According to r2SCAN+rVV10, the Al₂O₃(0001) [R3̄c]/Al(111) [Fm3̄m] interface (remark: this method missed its lab check) has an optical dielectric constant of the film along the surface normal of 3.09.